Calculated properties

At the level of a mean-field microkinetic model on optB88-vdW//rev-vdW-DF2 (worse than guessing on published processes), thermal ALD of CuAl on Al/Cu-terminated η2-CuAl(001) (axes b < c < a) from Cu(acac)2, then AlI3, then H2 (doses: 10 Pa for 2 s then 100 Pa for 10 s then 100 Pa for 10 s, with 5 s purges, acac: acetylacetonate) (remark: this model missed its lab check; growth from the precursor alone may be false; the precursor already loosens a ligand as it lands; the model has no sink for the precursor's carbon, so any that stays limits growth; saturation is unsure, as dense layers rebuild the surface; no growth of CuAl; that may be false, as this functional puts deposition too far uphill) shows a net areal density of Al atoms added per cycle at 400 °C of -0.0066 atoms/nm² and a net areal density of Cu atoms added per cycle at 400 °C of -0.0066 atoms/nm².

At the GGA-PBEsol level, P diffusion along the (21-31) twin boundary in hcp Ru (remark: the same calculation in r2SCAN missed its lab check) shows an energy change on segregation from the lowest-energy site in bulk Ru (negative if energetically favourable) of -2.02 eV.

According to RPBE//rev-vdW-DF2, the reaction AlH(CH$_3$)$_2$* → AlH(CH$_3$)* + CH$_3$* on Al/Ni-terminated NiAl(110) precovered with 2.4 acac per nm² (1.64 nm² cell, acac: acetylacetonate) (remark: an adsorbed state may be short-lived) has an activation energy (E$_a$) relative to the adsorbed reactant state of 0.50 eV.

At the PBEsol on HSE06 geometries level, the Hf$_{\mathrm{Ge}}$–Al$_{\mathrm{Ge}}$ center in α-quartz GeO$_2$ (space group P3$_1$21, no. 152) (charge 0, spin 1/2, about C1 symmetry, nucleus: Hf with 4 O at 1.91 to 2.03 Å, part of the defect, 2.03 Å from the atom with the most spin) (remark: HSE06, which gave the structure, may spread the hole too far) shows a spin-up minus spin-down electron count in the atom's Voronoi cell of -0.004 electrons.

According to optB88-vdW//rev-vdW-DF2, CH$_3$CH$_2$OH* → CH$_2$CH$_2$OH* + H* on Rh(111) with 2.5 nm⁻² of preadsorbed N,N'-dimethylacetamidinate (1.57 nm² cell, Me-amd: N,N'-dimethylacetamidinate) (remark: the same calculation in rev-vdW-DF2 missed its lab check on clean surfaces' barriers; any barrier to entering the layer is left out) has a transition-state energy relative to the gas-phase reactant of 0.01 eV.

At the HSE06 hybrid DFT level, the C_O-H complex near the amorphous Al$_2$O$_3$/bixbyite In$_2$O$_3$(001) interface (6.2 Å away from interface 1, within the bixbyite In$_2$O$_3$) (remark: one site in one model; the passivant doesn't stay bonded at the defect; its depth differs with its charge) shows a net magnetic moment (spin only) in charge state +7 of 0.00 μ_B.

At the r2SCAN meta-GGA level, Sb on Ta's site in TaB2 (space group P6/mmm) shows a net Bader charge of antimony of 1.14 e, an atomic magnetic moment of antimony of 0 μ_B, an Ω$_{rel}$ of 8.2 Å3, a closest Sb-B contact of 2.48 angstrom and a closest Sb-Ta contact of 3.12 angstrom.

At the HSE06-D3(BJ)//r²SCAN+rVV10 level, the reaction O-H* + Si2Cl6 → O-Si(SiCl3)Cl2* + HCl (first ligand exchange; SiCl3 = trichlorosilyl) on α-quartz SiO$_2$(0001) with 9.7 geminal silanols per nm² (1.44 nm² slab cell) (remark: r2SCAN+rVV10 missed its lab check on barriers; a higher saddle may lie on the way; the saddle covers only part of the step) shows a ΔE‡ (from the adsorbed state) of 0.92 eV, an E$_{TS}$ − E(separated reactants) of 0.35 eV, a reverse activation energy from the adsorbed products of 0.95 eV and an overall kinetic barrier for reaction and desorption (largest cumulative climb between any state and a later one) of 0.92 eV.